Cu3AsSe4 (No. 215) was studied in PET-OMat-S (machine-learned potential), where its bulk modulus equals 64 GPa.
RuCu2 (No. 164) was studied in PET-MAD-S 1.6 (machine-learned potential) (remark: without LO-TO splitting), where its highest optical phonon frequency at Γ equals 226 cm⁻¹.
BaSrCa2Cu (No. 123) was studied in DFT (PBEsol), where its volume equals 40.0 A^3/atom.
Within DFT (PBEsol), Zn2HgTe3 (I212121) is found to have an electronic DOS in a window of about ±0.4 eV centered on the Fermi energy of 0.057 states/eV per atom.
Within optPBE-vdW, LaGaSi (Pmmm) is found to have an electronic DOS in a window of about ±0.2 eV centered on the Fermi energy of 0.331 states/eV per atom.
Within HSE06 hybrid DFT, NbCo3Al2 (No. 123) is found to have a theoretical electronic band gap of 0.00 eV.
Within HSE06 hybrid DFT, CoAuSn4 (No. 123) is found to have a volume of 22.0 A^3/atom.
Within r2SCAN+D3(BJ), ZrSSe (No. 156) (biaxially strained by +2% in the (0001) plane) is found to have an a of 3.802 Å, a lattice parameter c of 5.951 Å, a crystal density of 4.509 g/cm^3, a mean distance to the closest neighbouring atom of 2.620 Å, a shortest Zr–neighbor distance in the first coordination shell of 2.576 Å and a longest Zr–neighbour distance in the first coordination sphere of 2.709 Å.
Within r2SCAN meta-GGA, GaBP2 (P-4m2) (+0.5% uniaxial strain along [001]) is found to have a ΔE vs. the undeformed cell of 0.244 meV atom⁻¹ and a uniaxial stress σ (positive in tension) of 1.032 GPa.
Within HSE06 hybrid DFT, MgHg2ZnTe4 (No. 121) is found to have a theoretical electronic band gap of 1.15 eV.
Within DFT (PBEsol), ZrMoV4 (No. 216) is found to have a volume of 14.9 A^3/atom.
ordered Cd0.75Hg0.25S (No. 215) was studied in r2SCAN meta-GGA (remark: without LO-TO splitting), where its highest optical phonon frequency at Γ equals 285 cm⁻¹.